amorphous In-Zn oxide (In:Zn = 1:3), In atom (bonded to 5 O; to 6 O without the defect; 2.62 Å from the defect) at an O vacancy (charge 0; the missing O was bonded to 2 In and 2 Zn; nearest metals Zn at 1.6 Å, In at 2.0 Å, Zn at 2.2 Å, In at 2.6 Å and Zn at 2.7 Å) by r2SCAN (remark: not checked against measurements; a learned potential made the glass; it may ionize in a larger cell; with the core hole its sign may differ) → initial-state ΔBE(In 1s) vs. the In mean in the defect-free film -0.23 eV, In 1s BE shift (initial state only, same atom, defective minus pristine) 0.17 eV
hydrolytic cleavage of the silicon–germanium bond of the SiGe model compound Si(OH)<sub>3</sub>-GeH<sub>3</sub> by H2O in an aqueous medium, 3 additional explicit water molecules, pure water, associative mechanism by PBE0-D3(BJ)/SMD//B3LYP-D4 (remark: this method missed its lab check) → reactant-complex free energy at 25 °C, referenced to the free reactants 12.6 kJ mol⁻¹, ΔG(INT1, adduct) at 25 °C relative to separated reactants 58.7 kJ mol⁻¹, G<sub>rel</sub> of transition state 2 (H transfer and Si–Ge bond rupture, 25 °C, zero at the isolated reactants) 76.4 kJ mol⁻¹, Gibbs free energy of the second intermediate (bond cleaved, new group on the central atom) relative to the separated reactants at 25 °C 47.7 kJ mol⁻¹, free energy of the product complex with respect to the isolated reactants at 25 °C -70.1 kJ mol⁻¹
dissociation of adsorbed CoH(PF<sub>3</sub>)<sub>3</sub> into adsorbed CoH(PF<sub>3</sub>)<sub>2</sub> and PF<sub>3</sub> on the Si-terminated CoSi<sub>2</sub>(111) surface by rev-vdW-DF2 (remark: this method puts whole depositions too far uphill) → reaction energy for separately adsorbed reactants and products -0.95 eV
monoclinic HfO<sub>2</sub> (space group P2<sub>1</sub>/c, monoclinic), point defect La<sub>Hf</sub>, charge 0, spin 1/2, about C1 symmetry, nucleus: Hf with 7 O at 2.02 to 2.29 Å, 3.89 Å from the atom with the most spin by DD-PBE0 on HSE06 geometries → net spin within the atom's Voronoi cell 0.005 electrons
the reaction MoOCl4(g) + 7/2 SiH2I2(g) → MoSi2(s) + 5/6 SiCl4(g) + 2/3 SiClI3(g) + H2O(g) + 5 HI(g) by optB88-vdW//rev-vdW-DF2 (remark: this method missed its lab check, putting depositions too far uphill) → E<sub>elec</sub>(products) − E<sub>elec</sub>(reactants) -0.04 eV, reaction free energy at 200 °C with each gas at 1 bar -1.61 eV, reaction free energy at 300 °C with each gas at 1 bar -1.92 eV, reaction free energy at 400 °C with each gas at 1 bar -2.23 eV
α-quartz O<sub>2</sub>Si, point defect Au<sub>Si</sub>, charge -2, spin 1/2, about C1 symmetry, nucleus: Au with 4 O at 1.97 to 2.38 Å, part of the defect and with the most spin by HSE06 (remark: transition-metal guests' couplings missed their lab check; the orbital term is left out, and may be large) → ¹⁹⁷Au principal hyperfine coupling constant of smallest magnitude 427 MHz, intermediate-magnitude principal value of the ¹⁹⁷Au hyperfine tensor 463 MHz, ¹⁹⁷Au principal hyperfine coupling constant of largest magnitude 501 MHz, core-polarization part of the isotropic ¹⁹⁷Au hyperfine coupling -73.6 MHz
clean Ru(0001), reaction Hf(OtBu)4 → C16H35HfO4* + H* (by C-H scission; Hf(OtBu)4 = tetrakis(tert-butoxo)hafnium) at a full inhibitor layer of butanal (bound by butanal → C4H7O* + ½ H2; 3.8 per nm²), less one molecule per cell,, 1.57 nm² supercell by r2SCAN+rVV10 (remark: not checked against measurements) → apparent barrier (transition state vs. separated reactants) -0.28 eV, activation energy E<sub>a</sub> referenced to the adsorbed state 0.99 eV, change in transition-state energy due to the inhibitor (inhibited − uninhibited, most favorable site on each) 2.04 eV, ΔE<sub>rxn</sub> (separated reactants → adsorbed products) -1.01 eV
C (space group Fd-3m), Li on C's site, charge +1, 2 unpaired electrons, Li relaxed off the site by PBEsol (remark: from a small supercell, whose images affect the defect strongly; rough, as a distortion around the defect is nearly unstable) → longitudinal force constant between Li and each of the 3 nearest C atoms neighboring it or its starting site 14.2 eV/Å², longitudinal spring constant between lithium and its 4th nearest carbon atom among the neighbors of its relaxed and initial positions 1.7 eV/Å²